First-principles data

Compound, Case, Method, Remark, Result
amorphous HfO2 with 6.7×10¹⁴ OH/cm², "reaction [C4H7O2]* + Hf(NMe2)4 → NMe2* + [C4H7O2]Hf(NMe2)3* (Hf(NMe2)4 = tetrakis(dimethylamido)hafnium) at a full inhibitor layer of butanoic acid (bound by nPrCOOH + OH* → C4H7O2* + H2O; 5.0 per nm²), less one molecule per cell,, 1.19 nm² cell", optB88-vdW//r2SCAN+rVV10, not checked against measurements; one patch of a glass that a learned potential made, reaction energy (from the separated reactants to the adsorbed products) 1.59 eV
"TiN(111), with a full layer of O in the places of the next N, and H on one O in three, carrying the product of O-H* + Ru(EtCp)(NC4H4) → O-Ru(EtCp)* + pyrrole", "reaction Ru(EtCp)* + H2 → RuH* + EtCpH, 0.93 nm² cell", rev-vdW-DF2//r2SCAN+rVV10, not checked against measurements; the precursor's own reaction is doubtful, reaction energy (from the separated reactants to the separated products) 2.65 eV